Formula & Symmetry & Functional & Lowest optical-branch frequency at the BZ center (negative for an imaginary mode) [cm⁻¹] \\
\hline
Zn$_{3}$SnTe$_{4}$ & P4/mmm & GGA-PBE & -66.53 \\
SnSi$_{3}$O$_{8}$ & C2 & SevenNet-0 (machine-learned potential) & 67.20 \\